DFT results

We ran DFT (r2SCAN) on triclinic Cu<sub>2</sub>O<sub>4</sub>Zn<sub>3</sub> (space group P1) and found that its net magnetic moment is 0.00 μB/atom.